DFT results

bare (111)-oriented copper surface, ordered monolayer of the carboxylic acid C19H38O2 (R-COOH → RCOO* + ½ H2, R = octadecyl), 5.21 molecules per nm², 2 per cell; optB88-vdW on rev-vdW-DF2 geometries (remark: not checked against measurements; noisy by about 0.05 eV); work function of the surface without the monolayer: 5.11 eV